DFT results

Calculations on ScSeS (C2/m) with G₀W₀@r2SCAN yield a computed band gap by G0W0 of 2.01 eV.
Calculations on Cs3SbSe3 (P213) with G₀W₀@r2SCAN yield a computed band gap by G0W0 of 4.01 eV.